Calculated properties

At the rVV10 level, Bi substituting for S (next to 3 Sn) in VSn3S4Se4 in P2/m (1 in 8) shows a near-Fermi-level density of states (DOS, window half-width ≈ 0.4 eV) of 0.334 states/eV per atom, a spin polarization ratio near the Fermi energy of 22.62 %, a M_tot per cell of 1.665 Bohr magnetons and a maximum local spin moment of 1.079 Bohr magnetons.
At the optB88-vdW level, Y3TaPt12 in #123 shows a near-Fermi-level density of states (DOS, window half-width ≈ 0.4 eV) of 0.466 states/eV per atom.
According to DFT (LDA), MgTi3C in #221 has a near-Fermi-level density of states (DOS, window half-width ≈ 0.4 eV) of 0.664 states/eV per atom.
According to DFT-r2SCAN, Ba2Ir2BSn2 in C2/m has a near-Fermi-level density of states (DOS, window half-width ≈ 0.4 eV) of 0.381 states/eV per atom.
At the DFT-HSE06 level, a neutral Ti-on-Mn antisite in TiMo2Mn in F-43m (32-atom cell) shows a near-Fermi-level density of states (DOS, window half-width ≈ 0.4 eV) of 0.575 states/eV per atom.
At the DFT-HSE06 level, Cr2Pd9Sb in #123 shows a near-Fermi-level density of states (DOS, window half-width ≈ 0.4 eV) of 0.493 states/eV per atom, a spin polarization ratio near the Fermi energy of 11.56 % and a maximum local spin moment of 3.561 Bohr magnetons.
At the DFT-PBEsol level, Au5Cu3Sn8 in #156 shows a near-Fermi-level density of states (DOS, window half-width ≈ 0.4 eV) of 0.341 states/eV per atom.
According to DFT-PBEsol, a neutral Cu-on-Pd antisite defect (CuPd) (site 5 of 5) in TaPd14Cu in #123 (32-atom cell) has a near-Fermi-level density of states (DOS, window half-width ≈ 0.4 eV) of 0.994 states/eV per atom.
At the DFT-r2SCAN level, Ta3NbC2N2 in #25 shows a near-Fermi-level density of states (DOS, window half-width ≈ 0.4 eV) of 0.485 states/eV per atom.
According to r2SCAN+rVV10, a Se-on-P substitution (SeP) (9-fold site) in CaRu6P4 in #187 (1 in 12) has a near-Fermi-level density of states (DOS, window half-width ≈ 0.4 eV) of 0.495 states/eV per atom.
At the r2SCAN+SOC level, a Si-on-Sn substitution (SiSn) in Ca3Pd4Sn2 in #12 (1 in 8) (remark: doubtful) shows a near-Fermi-level density of states (DOS, window half-width ≈ 0.4 eV) of 0.421 states/eV per atom.
According to r2SCAN+rVV10, a Ni-on-Co substitution (NiCo) in Mo2IrCo in #123 (1 in 8) has a near-Fermi-level density of states (DOS, window half-width ≈ 0.4 eV) of 0.711 states/eV per atom.
At the optB88-vdW level, Pb substituting for Ta in 1T-TaS2 in P-3m1 (5.56% Pb) (remark: doubtful: the cells may differ in a second way, such as a distortion that only some of them made, so their differences needn't come from the stated change) shows a near-Fermi-level density of states (DOS, window half-width ≈ 0.4 eV) of 0.389 states/eV per atom.
At the DFT-HSE06 level, La4PdSn3 in Pmm2 shows a near-Fermi-level density of states (DOS, window half-width ≈ 0.4 eV) of 0.658 states/eV per atom.
At the DFT-PBEsol level, a neutral Rh vacancy (VRh) (12-fold site) in Ti5MnRh6 in #10 (24-atom cell) shows a near-Fermi-level density of states (DOS, window half-width ≈ 0.4 eV) of 0.929 states/eV per atom, a spin polarization ratio near the Fermi energy of -11.40 %, a M_tot per cell of 7.012 Bohr magnetons and a maximum local spin moment of 3.500 Bohr magnetons.
According to DFT-PBEsol, a Sb-on-Nb substitution (SbNb) in C15 NbCr2 in #227 (1 in 8) has a near-Fermi-level density of states (DOS, window half-width ≈ 0.4 eV) of 1.017 states/eV per atom.
At the DFT-HSE06 level, a neutral Zn vacancy (VZn) in Hf4ZnN2 in #11 (28-atom cell) shows a near-Fermi-level density of states (DOS, window half-width ≈ 0.4 eV) of 0.244 states/eV per atom.
According to optB88-vdW, a S-on-Se substitution (SSe) (site 2 of 4) in TaWSe2Te2 in #156 (1 in 12) has a near-Fermi-level density of states (DOS, window half-width ≈ 0.4 eV) of 0.411 states/eV per atom.
At the MS-PBEl level, LiNi2Si in #225 shows a near-Fermi-level density of states (DOS, window half-width ≈ 0.4 eV) of 0.550 states/eV per atom.
According to DFT-PBEsol, a Zn-on-Au substitution (ZnAu) (site 1 of 2) in YAu3 in #59 (1 in 24) has a near-Fermi-level density of states (DOS, window half-width ≈ 0.4 eV) of 0.351 states/eV per atom.
At the r2SCAN+SOC level, PtPdSi in P4/nmm shows a near-Fermi-level density of states (DOS, window half-width ≈ 0.4 eV) of 0.213 states/eV per atom.
At the DFT-HSE06 level, a Ni-on-Pd substitution (NiPd) in Ca4PdAg in #124 (1 in 4) shows a near-Fermi-level density of states (DOS, window half-width ≈ 0.4 eV) of 0.573 states/eV per atom.
At the r2SCAN+SOC level, a neutral Zn vacancy (VZn) (8-fold site) in Sr3YZn4 in #123 (32-atom cell) shows a near-Fermi-level density of states (DOS, window half-width ≈ 0.4 eV) of 0.667 states/eV per atom.
At the rev-vdW-DF2 level, a neutral Pd vacancy (VPd) in SrPdAuGa2 in #67 (30-atom cell) shows a near-Fermi-level density of states (DOS, window half-width ≈ 0.4 eV) of 0.473 states/eV per atom.